Simulation summary

Calculations on thermal ALD of iridium films on Ir(111) from IrH(PF₃)₄, with (CH₃)₂NNH₂ as the second reactant (doses: 10 Pa for 2 s then 100 Pa for 10 s, with 5 s purges) with a mean-field microkinetic model on r2SCAN+rVV10//rev-vdW-DF2 (worse than guessing on published processes) (remark: this model missed its lab check; unlimited, CVD-like growth from an endless supply of gas, with solid C favoured) yield a net Ir growth per cycle (200 °C) of 0.38 atoms/nm².